{"compound": "Th₂Au", "space_group": "No. 140", "method": "r²SCAN", "Bader partial charge averaged over Th sites [e]": 0.74, "Bader partial charge averaged over Au sites [e]": -1.49}
{"compound": "CsUH₂Br₈", "space_group": "No. 2", "method": "r2SCAN+rVV10", "Bader partial charge averaged over Cs sites [e]": 0.87, "Bader partial charge averaged over U sites [e]": 2.26, "Bader partial charge averaged over H sites [e]": 0.19, "Bader partial charge averaged over Br sites [e]": -0.44}
{"compound": "Sc3CoGe3", "space_group": "C2/m", "method": "r²SCAN", "Bader partial charge averaged over Sc sites [e]": 1.51, "Bader partial charge averaged over Co sites [e]": -0.56, "Bader partial charge averaged over Ge sites [e]": -1.32}
{"compound": "Tb₃InN", "space_group": "No. 221", "method": "r²SCAN", "Bader partial charge averaged over Tb sites [e]": 1.37, "Bader partial charge averaged over In sites [e]": -2.12, "Bader partial charge averaged over N sites [e]": -1.97}
{"compound": "Na₂Ni₂FeO₆", "space_group": "No. 12", "method": "r2SCAN+U", "Bader partial charge averaged over Na sites [e]": 0.88, "Bader partial charge averaged over Ni sites [e]": 1.44, "Bader partial charge averaged over Fe sites [e]": 1.94, "Bader partial charge averaged over O sites [e]": -1.10}
{"compound": "Rb3NpPu2Se6", "space_group": "C2/m", "method": "r2SCAN+rVV10", "Bader partial charge averaged over Rb sites [e]": 0.79, "Bader partial charge averaged over Np sites [e]": 1.81, "Bader partial charge averaged over Pu sites [e]": 1.74, "Bader partial charge averaged over Se sites [e]": -1.27}
{"compound": "Sr2Rh3CuSn4", "space_group": "P-4m2", "method": "r²SCAN", "Bader partial charge averaged over Sr sites [e]": 1.42, "Bader partial charge averaged over Rh sites [e]": -1.03, "Bader partial charge averaged over Cu sites [e]": -0.30, "Bader partial charge averaged over Sn sites [e]": 0.14}
{"compound": "La₂NiCuC", "space_group": "No. 123", "method": "r²SCAN", "Bader partial charge averaged over La sites [e]": 1.41, "Bader partial charge averaged over Ni sites [e]": -0.26, "Bader partial charge averaged over Cu sites [e]": -1.11, "Bader partial charge averaged over C sites [e]": -1.45}
{"compound": "Cs₆H₅F", "space_group": "No. 12", "method": "r2SCAN+rVV10", "Bader partial charge averaged over Cs sites [e]": 0.78, "Bader partial charge averaged over H sites [e]": -0.76, "Bader partial charge averaged over F sites [e]": -0.89}
{"compound": "Hf3Zr3Co4", "space_group": "Amm2", "method": "r²SCAN", "Bader partial charge averaged over Hf sites [e]": 0.85, "Bader partial charge averaged over Zr sites [e]": 1.23, "Bader partial charge averaged over Co sites [e]": -1.55}
{"compound": "C8H15ClFNO4", "space_group": "P-1", "method": "r2SCAN+rVV10", "Bader partial charge averaged over C sites [e]": 0.64, "Bader partial charge averaged over H sites [e]": 0.15, "Bader partial charge averaged over O sites [e]": -1.18, "Bader partial charge averaged over N sites [e]": -1.15, "Bader partial charge averaged over Cl sites [e]": -0.77, "Bader partial charge averaged over F sites [e]": -0.68}
{"compound": "C₈H₅CoKO₅", "space_group": "No. 15", "method": "r2SCAN+rVV10", "Bader partial charge averaged over K sites [e]": 0.89, "Bader partial charge averaged over Co sites [e]": 1.42, "Bader partial charge averaged over H sites [e]": 0.15, "Bader partial charge averaged over C sites [e]": 0.41, "Bader partial charge averaged over O sites [e]": -1.27}
{"compound": "CsBiMgF₆", "space_group": "No. 74", "method": "r²SCAN", "Bader partial charge averaged over Cs sites [e]": 0.94, "Bader partial charge averaged over Bi sites [e]": 2.25, "Bader partial charge averaged over Mg sites [e]": 1.79, "Bader partial charge averaged over F sites [e]": -0.83}
{"compound": "Er₂Fe₁₂P₇", "space_group": "No. 6", "method": "r²SCAN", "Bader partial charge averaged over Er sites [e]": 1.61, "Bader partial charge averaged over Fe sites [e]": 0.38, "Bader partial charge averaged over P sites [e]": -1.11}
{"compound": "PmTbIn2Te4", "space_group": "P2/m", "method": "r2SCAN+rVV10", "Bader partial charge averaged over Pm sites [e]": 1.71, "Bader partial charge averaged over Tb sites [e]": 1.73, "Bader partial charge averaged over In sites [e]": 0.56, "Bader partial charge averaged over Te sites [e]": -1.14}
{"compound": "Ag13Al5", "space_group": "Pm", "method": "r²SCAN", "Bader partial charge averaged over Ag sites [e]": -0.39, "Bader partial charge averaged over Al sites [e]": 1.01}
{"compound": "complex perovskite Ca₃MgNb₂O₉", "method": "r²SCAN", "Bader partial charge averaged over Ca sites [e]": 1.60, "Bader partial charge averaged over Mg sites [e]": 1.76, "Bader partial charge averaged over Nb sites [e]": 2.83, "Bader partial charge averaged over O sites [e]": -1.36}
{"compound": "Rb₆I₂BrCl₃", "space_group": "No. 12", "method": "r2SCAN+rVV10", "Bader partial charge averaged over Rb sites [e]": 0.84, "Bader partial charge averaged over I sites [e]": -0.81, "Bader partial charge averaged over Br sites [e]": -0.84, "Bader partial charge averaged over Cl sites [e]": -0.86}
{"compound": "WNi4Ir", "space_group": "F-43m", "method": "r²SCAN", "Bader partial charge averaged over W sites [e]": 1.07, "Bader partial charge averaged over Ni sites [e]": -0.09, "Bader partial charge averaged over Ir sites [e]": -0.69}
{"compound": "KRuIO6", "space_group": "P312", "method": "r²SCAN", "Bader partial charge averaged over K sites [e]": 0.91, "Bader partial charge averaged over Ru sites [e]": 1.93, "Bader partial charge averaged over I sites [e]": 3.40, "Bader partial charge averaged over O sites [e]": -1.04}
{"compound": "LiCr5Te8", "space_group": "F-43m", "method": "r2SCAN+rVV10", "Bader partial charge averaged over Li sites [e]": 0.86, "Bader partial charge averaged over Cr sites [e]": 0.98, "Bader partial charge averaged over Te sites [e]": -0.72}
{"compound": "YNi₂Si₂", "space_group": "No. 139", "method": "r²SCAN", "Bader partial charge averaged over Y sites [e]": 1.74, "Bader partial charge averaged over Ni sites [e]": -0.63, "Bader partial charge averaged over Si sites [e]": -0.24}
{"compound": "ScCuAgGa", "space_group": "No. 216", "method": "r²SCAN", "Bader partial charge averaged over Sc sites [e]": 1.53, "Bader partial charge averaged over Cu sites [e]": -0.56, "Bader partial charge averaged over Ag sites [e]": -0.77, "Bader partial charge averaged over Ga sites [e]": -0.20}
{"compound": "Zr3ZnN", "space_group": "Pm-3m", "method": "r²SCAN", "Bader partial charge averaged over Zr sites [e]": 1.18, "Bader partial charge averaged over Zn sites [e]": -1.41, "Bader partial charge averaged over N sites [e]": -2.13}